When a complex of a nitrogen antisite on the oxygen site and a nitrogen antisite on the oxygen site in sinoite (Si2N2O) (charge -1, spin 1/2, about Cs symmetry, nucleus: N with 3 Si at 1.72 to 1.73 Å, 2.65 Å from the atom with the most spin, mean of 2 alike) is calculated with r²SCAN on HSE06 geometries (remark: this charge is never the stable one; in a test radical the isotropic part was over 25% off the all-electron value), the isotropic ¹⁴N hyperfine coupling a is 9.62 MHz and the axial ¹⁴N hyperfine coupling b (A∥ = a + 2b) is 3.27 MHz.
When an O atom (bonded to 3 Ga; 3.73 Å from the defect) at an O vacancy holding two H (charge +2; as one H on metal and a hydroxyl; the missing O was bonded to 3 Ga; nearest metals Ga at 1.6 Å, Ga at 2.6 Å, Ga at 3.0 Å, Ga at 3.3 Å and Ga at 3.3 Å) in amorphous oxide of Ga and Zn in the atomic ratio 5:1 is calculated with r2SCAN (remark: such values missed their lab check; a learned potential made the glass), the quadrupole coupling C_Q of ¹⁷O is 6.92 MHz and the field-gradient asymmetry η is 0.14.